{"compound": "isolated W adatom on Ru(0001) with 25% Ge in the top layer", "method": "transition-state theory on r2SCAN+rVV10", "remark": "not checked against measurements; the slab's magnetism may be an artefact; the added element's arrangement is assumed; the prefactor is assumed, and may be tenfold off", "exchange rate per path with a surface atom at 25 °C [s⁻¹]": 1.3e-05, "exchange rate per path with a surface atom at 100 °C [s⁻¹]": 0.060, "exchange rate per path with a surface atom at 250 °C [s⁻¹]": 930, "exchange rate per path with a surface atom at 400 °C [s⁻¹]": 210000}
{"compound": "one Nb atom on free-standing monolayer 1H-MoTe2 with one Te vacancy in the upper face", "method": "rev-vdW-DF2 on r2SCAN+rVV10 geometries", "remark": "not checked against measurements; the top is a crossing of two electronic states; from below, a trap on the path costs more to leave; assumes that the spin changes freely; leaving the opening costs more", "Eb(top→bottom) through the sheet, referenced to the landing site [eV]": 4.33, "activation energy for passing through the sheet from below, starting from the landing site [eV]": 0.31}
{"compound": "a bilayer of PtSSe (S-Pt-Se from the bottom) on PtS2 in AbC AcB stacking", "system": "sites lettered from the bottom, anions in capitals, strained to a common lattice", "method": "HSE06 on r2SCAN+rVV10 geometries", "remark": "not checked against measurements", "energy of the top of the valence band measured from the vacuum level on the upper side, at 0.23 of the distance from Γ to K [eV]": -5.555, "layer 1 contribution to the VBM (layers counted from the bottom) [%]": 45, "layer 2 contribution to the VBM (layers counted from the bottom) [%]": 55, "conduction band minimum at 0.75 of the way along Γ–K relative to the top vacuum level [eV]": -3.920, "share of the CBM partial charge density in layer 1 from the bottom [%]": 11, "share of the CBM partial charge density in layer 2 from the bottom [%]": 89}
{"compound": "the product complex of the gas-phase abstraction Ru(EtCp)2 + F → Ru(cyclo[C(CHCH3)CHCHCHCH])(EtCp) + HF", "system": "doublet", "method": "ωB97X-D3(BJ)", "C–H distance (bond broken in the reaction) [angstrom]": 4.50, "carbon-hydrogen bond order from Mayer analysis for the bond that the reaction breaks": 0.00, "d(F–H) for the bond formed by the reaction [angstrom]": 0.95, "Mayer bond order of the new F–H bond made by the reaction": 0.90}
{"compound": "second transition state in the aqueous oxidation of the Si-Si bond of Si(SiH3)2F-SiH3 (a cluster model of silicon) by H2O2 with NH3", "system": "3 further explicit waters, etchant at 1 mol/L, its parts already together, multistep oxidation; at this point: Si-O forms, Si-Si breaks, O-O breaks and H transfer", "method": "B3LYP-D4/C-PCM", "silicon–silicon separation along the bond to the leaving group [angstrom]": 2.487, "imag. freq. (abs. value) [cm⁻¹]": 393}
{"compound": "Si dangling bond (backed by three Si) with added H near the interface of HfO2/SiO2 on Si(001)", "system": "0.6 Å into the silicon from its upper (001) interface with SiO₂ (interface 1)", "method": "HISS", "remark": "one site in one model; shallow levels aren't counted; a lower structure may be missing", "stable charge state throughout the Si band gap [e]": 0.00}
{"compound": "alpha-Ga₂O₃", "space_group": "R3̄c, No. 167", "system": "point defect S_O, neutral, defect concentration 1 × 10²⁰ cm⁻³", "method": "PBEsol (partly with r2SCAN force constants) + T-matrix and Boltzmann transport", "remark": "the same calculation in r2SCAN missed its lab check", "mean phonon scattering rate at 1.5 THz due solely to defect-induced IFC changes [ns⁻¹]": 1.2, "mean phonon scattering rate at 2 THz due solely to defect-induced IFC changes [ns⁻¹]": 4.7, "mean phonon scattering rate at 3 THz due solely to defect-induced IFC changes [ns⁻¹]": 90, "mean phonon scattering rate at 4 THz due solely to defect-induced IFC changes [ns⁻¹]": 74, "mean phonon scattering rate at 6 THz due solely to defect-induced IFC changes [ns⁻¹]": 73, "mean phonon scattering rate at 8 THz due solely to defect-induced IFC changes [ns⁻¹]": 120}
{"compound": "HfO₂(1̄11) in its monoclinic phase, terminated by 2.3 terminal and 2.3 bridging OH per square nanometre, with OH then replaced by F at a density of 3.1 per square nanometre", "system": "recoil ejection of Hf from the surface, θ = 0° kick along the outward normal to Hf, anchored by 6 Hf-O and 1 Hf-F bonds, 2.01 Å below the highest atom, 1.31 nm² cell, 0 K", "method": "r2SCAN molecular dynamics", "remark": "not checked against measurements", "estimated final outward KE of escaped HfFO(OH) following a recoil of 24.01 eV [eV]": 1.16, "estimated final outward KE of escaped HfFO(OH) following a recoil of 26.12 eV [eV]": 3.71, "estimated final outward KE of escaped HfFO(OH) following a recoil of 36 eV [eV]": 10.64}